Computed values

optB88-vdW//rev-vdW-DF2 run on the reaction CH3CH2OH* → CH3CH2O* + H* on Ru(0001) precovered with 1.3 hfac per nm², 1.59 nm² cell, hfac: hexafluoroacetylacetonate (remark: the same calculation in rev-vdW-DF2 missed its lab check on clean surfaces' barriers; the barrier may be too high, as the path starts above the reactants' lowest state; any barrier to entering the layer is left out) finished: transition-state level on the energy profile, with the gas-phase reactant as zero = -0.17 eV
optB88-vdW//rev-vdW-DF2 run on reaction chd* → cyclo[CH2CHCHCHCHCH]* + H* on Ir(111) precovered with 1.9 (Cp) per nm², 1.61 nm² cell, chd: 1,3-cyclohexadiene (remark: the same calculation in rev-vdW-DF2 missed its lab check on clean surfaces' barriers; the layer has a lower arrangement that the search missed; any barrier to entering the layer is left out) finished: transition-state level on the energy profile, with the gas-phase reactant as zero = -1.35 eV
r2SCAN+rVV10//rev-vdW-DF2 run on reaction Mo(CH2CHCH2)Cp(CO)2* → Mo(CH2CCH2)Cp(CO)2* + H* on Mo(321) precovered with 1.8 (Cp) per nm², 1.67 nm² cell (remark: the same calculation in rev-vdW-DF2 missed its lab check on clean surfaces' barriers) finished: transition-state level on the energy profile, with the gas-phase reactant as zero = -4.62 eV
optB88-vdW//rev-vdW-DF2 run on bond-breaking step CH3CH2OH* → CH3CHOH* + hydrogen adatom on rhodium (111) with a preadsorbed CH2CHCH2 density of 3.0 nm⁻², 1.01 nm² cell (remark: the same calculation in rev-vdW-DF2 missed its lab check on clean surfaces' barriers; any barrier to entering the layer is left out) finished: transition-state level on the energy profile, with the gas-phase reactant as zero = 0.13 eV